| compound | symmetry | case | functional | specific Sharvin conductance, (111) plane [×10¹⁵ S/m²] |
|---|---|---|---|---|
| Nb₂B₃ | Cmcm, orthorhombic | structure optimized with r2SCAN, axes chosen so that b > a > c | r2SCAN+SOC | 0.728 |